DFT results

With SevenNet-0 (machine-learned potential), we obtain for the Cu-Ag compound CuAg (Pmma) an alloy formation energy referenced to the P63/mmc phases of silver and copper of 100.4 meV per atom.